Simulation summary

formula; functional; remark; site-exchange rate per path with a top-layer atom, 25 °C [s⁻¹]; site-exchange rate per path with a top-layer atom, 100 °C [s⁻¹]; site-exchange rate per path with a top-layer atom, 250 °C [s⁻¹]; site-exchange rate per path with a top-layer atom, 400 °C [s⁻¹]
Mn/Cu(110) (single adatom, 1.5% biaxial compression); transition-state theory on PBEsol with r2SCAN+rVV10's prefactor; "not checked against measurements; the prefactor is assumed, and may be tenfold off"; 6e+08; 3e+09; 1.9e+10; 5.4e+10